amorphous Ga-Zn mixed oxide with a molar Ga-to-Zn ratio of 5:1, O atom (bonded to 2 Ga and 1 Zn at 1.78 to 2.01 Å), defect-free, quenched sample 4
functional: LAK on r²SCAN geometries
remark: such values missed their lab check; a learned potential made the glass
¹⁷O quadrupole coupling C_Q (eQV_zz/h): 4.11 MHz